First-principles data

We ran N12-SX on Rb₂AgCoCl₆(10-10) (P-3m1) (11.8 Å film) and found that its calculated lowest direct band-gap energy E_dir is 2.796 eV.

We ran r2SCAN meta-GGA on GaAlTe₃ (Cc) and found that its calculated lowest direct band-gap energy E_dir is 1.368 eV.

When InGa₃N₂Sb₂(0 1 0) (Cm) (3.8 Å film) is calculated with rev-vdW-DF2, the calculated lowest direct band-gap energy E_dir is 1.865 eV.

We ran r2SCAN+rVV10+SOC on AgSbSe (Pnma) (remark: doubtful: the gap is so narrow that the bands may be crossed or inverted) and found that its calculated lowest direct band-gap energy E_dir is 0.071 eV.

When a sheet of InGaSe2 (P3m1) (3 layers) is calculated with vdW-DF-cx, the calculated lowest direct band-gap energy E_dir is 0.868 eV.

We ran HISS on the (100) surface of Rb2CuAuCl2Br4 (I4/mmm) (11.1 Å film) and found that its calculated lowest direct band-gap energy E_dir is 1.395 eV.

When CsPbBiCl₆(11-20) (P312) (14.6 Å film) is calculated with r2SCAN+rVV10, the calculated lowest direct band-gap energy E_dir is 3.851 eV.

We ran DFT (PBEsol) on MgZnS₂(0 1 0) (Pnma) (7.3 Å film) (remark: doubtful: the cells may differ in a second way, such as a distortion that only some of them made, so their differences needn't come from the stated change) and found that its calculated lowest direct band-gap energy E_dir is 2.797 eV.